According to DFT-HSE06, Al on Hf's site near the interface of monoclinic HfO2(001) on amorphous SiO2 (depth 0.6 Å into m-HfO2 measured from interface 2, 7 O neighbours) (remark: one site in one model; this method missed its lab check) has a transition level above valence band of monoclinic HfO2 (0/-1) of 1.07 eV, a transition level below conduction band of monoclinic HfO2 (0/-1) of 4.61 eV, a transition level above valence band of amorphous SiO2 (0/-1) of 1.68 eV and a transition level below conduction band of amorphous SiO2 (0/-1) of 5.79 eV. According to r2SCAN+rVV10, a Rh(110)/m-HfO2(001) (P21/c)/Rh(110) capacitor under short-circuit boundary conditions (thickness 8 cation planes, lattice fixed to that of the polar phase, twofold (a) axis along the long axis of the polar phase, fcc Rh electrodes matched to the film, abrupt single-domain) (remark: not checked against measurements) has an out-of-plane electric field in the film (magnitude) of 0.0 MV/cm.